* CHC(C)NCCHN(ads) → CHC(C)N(ads) + CCHN(ads) on mixed-terminated (Co/Si) CoSi₂(110): rev-vdW-DF2 (remark: not checked against measurements) ΔrE for separately adsorbed species -1.05 eV
* beta-Si₃N₄, substitutional Os on the Si site, charge +2, spin 1, about Cs symmetry, nucleus: Si with 4 N at 1.70 to 1.78 Å, 2.96 Å from the atom with the most spin: PBEsol on HSE06 geometries (remark: the ground state is unsure; the isotropic part lacks core polarization) isotropic ²⁹Si hyperfine parameter A_iso -15.4 MHz, ²⁹Si anisotropic hyperfine parameter b (with A∥ = a + 2b) -1.39 MHz
* amorphous Ga-Zn-O with Ga:Zn = 1:2, O atom (bonded to 1 Ga and 3 Zn; 3.85 Å from the defect) at an O vacancy (charge +2; the missing O was bonded to 1 Ga and 3 Zn; nearest metals Zn at 2.1 Å, Ga at 2.3 Å, Zn at 2.5 Å, Zn at 2.7 Å and Zn at 2.9 Å): LAK on r2SCAN geometries (remark: such values missed their lab check; a learned potential made the glass; includes a lasting rearrangement of the glass; the sign means little, as η is near 1) ¹⁷O quadrupolar coupling constant C_Q 2.87 MHz
* HfZrO₄ [#7], substitutional Pt on the Hf site, polar orthorhombic phase, Hf and Zr in alternate (001) planes, charge -3, spin 1/2, about C1 symmetry, nucleus: Zr with 7 O at 2.02 to 2.33 Å and 1 Pt at 2.77 Å, 2.77 Å from the atom with the most spin: DD-PBE0 on HSE06 geometries (remark: this charge is never the stable one) local spin population from Voronoi analysis 0.010 electrons
* fluorinated bixbyite In2O3(111), with 3.4 F per nm², ligand transfer F* + HCl → Cl* + HF, which hands Cl to a top In atom (originally bonded to 3 O and 3 F), 1.78 nm² cell: ωB97M-V//r2SCAN+rVV10 (remark: not checked against measurements; the reagent may bind far more strongly at the surface's O) adsorption energy of the unreacted molecule (negative = exothermic) -0.20 eV
* tetragonal SrTiO₃ [#140], substitutional Os on the Ti site, charge +2, spin 1, about C1 symmetry, nucleus: O with 1 Os at 1.93 Å, 1 Ti at 2.06 Å and 2 Sr at 2.74 to 2.77 Å, 1.93 Å from the atom with the most spin: PBEsol on HSE06 geometries (remark: some of the distortion may be the host's own) isotropic hyperfine interaction with the oxygen-17 nucleus -1.14 MHz, axial component of the ¹⁷O hyperfine tensor, (A∥ − A_iso)/2 5.99 MHz, ¹⁷O quadrupolar coupling constant CQ -3.98 MHz, local spin population from Voronoi analysis 0.165 electrons
* AlN, Sc–Be defect pair (Sc_Al–Be_Al), charge -1, atom: Be with 4 N at 1.78 to 1.92 Å, part of the defect: r2SCAN ground-state partial charge on beryllium from Bader analysis 1.70 e
* trivalent silicon center bonded to one Si and two O atoms near the interface in SiO₂-covered Si₀.₇₅Ge₀.₂₅(110) strained to match Si, 1.4 Å into the amorphous SiO2 from interface 1, total charge 0, reaction: Si• + NH3 → Si-NH2 + H: RPBE (remark: one path at one site in one model; the bonds that change differ from those named; the released atom ends up bonded, not free; only one step of a longer route, starting from an intermediate; not checked against measurements) activation energy of the reverse reaction 0.54 eV
* amorphous In-Ga-Zn oxide (In:Ga:Zn = 1:3:6), Zn atom (neighbours O at 1.93, 2.03 and 2.32 Å; H at 1.62 Å; nearest metal Zn at 2.79 Å; 1.62 Å from the defect) at interstitial H (charge -1; as H on metal; nearest metals Zn at 1.6 Å, Zn at 1.8 Å, Ga at 2.5 Å, Zn at 3.1 Å and Zn at 3.3 Å): HSE06 on r2SCAN geometries (remark: such values missed their lab check; a learned potential made the glass; usually not the lowest form at this charge) ⁶⁷Zn quadrupolar coupling constant C_Q 32.1 MHz, quadrupolar asymmetry parameter ηQ 0.70
* cubic TiN [#225], Ir diffusion by exchange with a vacancy, substituting for N, as a complex with a vacant N site: PBEsol on r2SCAN geometries (remark: the same calculation in r2SCAN missed its lab check) extrinsic diffusion activation energy (fixed vacancy concentration) 3.07 eV
* amorphous In-Ga-Zn oxide (In:Ga:Zn = 4:1:1), In atom (bonded to 5 O; to 6 O without the defect; 2.67 Å from the defect) at an O vacancy with one H 3.6 Å away (charge -1; as H on metal; the missing O was bonded to 2 In, 1 Ga and 1 Zn; the metals nearest to the vacant site are Zn at 1.8 Å, In at 1.8 Å, Zn at 2.5 Å, In at 2.7 Å and In at 3.5 Å): r2SCAN (remark: such values missed their lab check, which had only other elements; a learned potential made the glass; it may ionize in a larger cell; metals trap two of the electrons, and in HSE06 such forms are almost never as stable as charge +1) ¹¹⁵In C_Q 205 MHz, quadrupolar asymmetry parameter ηQ 0.07
* (2×1)-reconstructed Si(100) carrying one F on every dimer atom, etch step (*Si)2SiF2 + Cl(g) → (*Si)SiClF2 + *Si• (Cl• breaking the Si-Si back bond; once the site has reacted with 1 F2), 1.18 nm² slab cell: r2SCAN+rVV10 (remark: the path was followed in a higher electronic state; without the halogen atom's spin-orbit coupling) ΔZPE of reaction (separated reactants → product) 0.03 eV
* hexagonal Ti₂AlC [#194], Ge diffusion by exchange with a vacancy, substituting for Al, as a complex with a vacant Al site: optB86b-vdW on r2SCAN geometries (remark: not checked against measurements; activation energies built on it missed their lab check) migration barrier within the (001) plane 0.85 eV, highest saddle-point energy for solute jumps, relative to the most stable solute–vacancy pair 0.68 eV
* monoclinic ScAl₇N₈ [#8], Fe interstitial defect, chemically ordered alloy: HSE06 (remark: a lower state may be missing; less sure for a partly filled d or f shell; the host's gap may be too narrow; this method missed its lab check) (0/-) defect level below the bottom of the conduction band 0.25 eV
* monoclinic ZrO2 [P21/c], Ta on Zr's site next to interstitial O, charge 0, spin 1/2, about C1 symmetry, nucleus: Zr with 7 O at 2.06 to 2.30 Å, 3.12 Å from the atom with the most spin: HSE06 (remark: this charge is never the stable one; the isotropic part lacks core polarization) b(⁹¹Zr) (axial hf coupling, A∥ = a + 2b) 0.23 MHz
* β-Ga₂O₃, O–Ge defect pair (Oᵢ–Ge_Ga), charge 0, spin 1/2, on the Ga site with 4 O at a mean 1.84 Å, about C1 symmetry, nucleus: O with 3 Ga at 1.86 to 1.95 Å and 1 O at 2.00 Å, 2.0 Å from the atom with the most spin: HSE06 (remark: this charge is never the stable one) p-projected spin magnetization within the atom's PAW sphere 0.284 electrons
* the reaction NH3* → NH2* + H* on Ru(10-15) precovered with 1.8 (EtCp) per nm², 1.69 nm² cell: optB88-vdW//rev-vdW-DF2 (remark: not checked against measurements) ΔrE for separately adsorbed species -0.69 eV
* CH₃OH* → CH₃O* + H* on Al/Ru-terminated RuAl(110): harmonic transition-state theory on rev-vdW-DF2 (remark: this method missed its lab check on barriers) decadic logarithm of the forward rate coefficient in s⁻¹ at 200 °C 9.6, decadic logarithm of the forward rate coefficient in s⁻¹ at 300 °C 10.2, decadic logarithm of the forward rate coefficient in s⁻¹ at 400 °C 10.7, log10 of the reverse rate constant in s⁻¹ at 300 °C, per site at unit coverages 1.1, log10 γ at 300 °C, γ = reaction probability per gas-surface collision -0.4
* HfO2, recoiling O atom, monoclinic baddeleyite structure, axes a < b < c, β = 99°, bonded to 4 Hf, 192-atom cell at 0 K, kicked along [-0.2 -0.29 -1], 33° from pointing at a bonded neighbour, on a line that passes 0.9 Å from the O atom 2.5 Å ahead: r2SCAN molecular dynamics (remark: this method missed its lab check in oxides; from the kinematics of one head-on collision with a free atom) E_min of Xe ions to transfer Ed (any surviving defect) 106 eV, knock-on threshold Eth (incident electron energy, any stable defect) 242 keV
* short-circuited IrO₂(100)/Pca2_1-Hf₀.₅Zr₀.₅O₂(001)/IrO₂(100) heterostructure with each electrode terminated by its O plane, 8 cation planes thick, ordered alloy, rutile IrO2 strained to fit the film, abrupt single-domain model, polarization counted from cubic fluorite, with 1/2 N added for each outermost cation at its top interface, at the top electrode: PBEsol on r2SCAN+rVV10 geometries (remark: the same calculation in r2SCAN+rVV10 missed its lab check; an electrode reconstructed; includes any change in the interface's bonding) change in electron Schottky barrier height on polarization reversal (P away from minus toward the electrode) 0.21 eV
* amorphous In-Ga-O with In:Ga = 1:2, In atom (bonded to 5 O at 2.07 to 2.40 Å), pristine structure from quench run 7: LAK on r2SCAN geometries (remark: such values missed their lab check, which had only other elements; a learned potential made the glass) ¹¹⁵In C_Q -313 MHz
* wet-etch step in which aqueous F⁻ breaks the In-N bond of the InN cluster model InF₂(H₂O)-NHIn(OH)₂(H₂O), 3 additional explicit water molecules, 1 M etchant, pathway in which the metal first binds the incoming group: LC-ωPBE-D3(BJ)/SMD//B3LYP-D4 (remark: this method missed its lab check; includes the metal's uptake of water; the metal may hold too few waters; forms with a further bridge, which can be much lower, were left out) ΔG of the reactant complex vs. separated reactants (25 °C) -27.8 kJ/mol, Gibbs free energy change at 25 °C from the separated reactants to transition state 1 (In-F bond-forming step) 2.8 kJ/mol, Gibbs free energy of the intermediate (bond intact, new non-water ligand on the metal) relative to the separated reactants at 25 °C -36.8 kJ/mol, free energy of the second transition state (In–N bond breaking) relative to the isolated reactants at 25 °C 42.7 kJ/mol, G(product complex) − G(separated reactants) at 25 °C -42.7 kJ/mol
* amorphous Ga-Zn-O with Ga:Zn = 1:5, O atom (bonded to 4 Zn; 3.72 Å from the defect) (the higher in coupling of 2 such) at an O vacancy (charge +2; the missing O was bonded to 2 Ga and 1 Zn; nearest metals Ga at 2.1 Å, Zn at 2.6 Å, Zn at 3.0 Å, Ga at 3.3 Å and Zn at 3.4 Å): r2SCAN (remark: such values missed their lab check; a learned potential made the glass; the sign means little, as η is near 1) ¹⁷O quadrupolar coupling constant C_Q 2.59 MHz, quadrupolar asymmetry parameter ηQ 0.95
* Al on In's site near the interface of amorphous Al2O3 on amorphous In3GaZn2O8, 6.6 Å into the amorphous In3GaZn2O8 from interface 1, at a site bonded to 6 O: HISS (remark: one site in one model; shallow levels aren't counted) charge state stable throughout the band gap of amorphous In₃GaZn₂O₈ 0.00 e